Calculated properties

monoclinic potassium indium sulfide KIn3S5 (C2/m) was studied in r²SCAN, where its mean Bader effective charge QB of K equals 0.85 e, its mean Bader effective charge QB of In equals 1.43 e and its mean Bader effective charge QB of S equals -1.03 e.